Calculated properties

Crystal; Case; Theory; H-N distance (forming bond) [Å]; H-N Mayer bond order (forming bond)
the transition state of the gas-phase protolysis Ir(Me-amd)(CO)2 + HCOOH → Ir(HCOO)(CO)2 + HMe-amd; "singlet path; HMe-amd: N,N'-dimethylacetamidine, Me-amd: N,N'-dimethylacetamidinate"; ωB97X-D3(BJ); 1.11; 0.71